According to PBE, Ni4SiGe3 in Pm (+2% biaxial strain in the (001) plane) has an a-axis length of 5.462 Å, a cell length b of 3.512 Å, a unit cell dimension c of 5.673 Å, a crystallographic density Dx of 7.337 g/cm³, an average nearest-neighbor distance of 2.352 Å and a d_min(Ge–first shell) of 2.358 Å.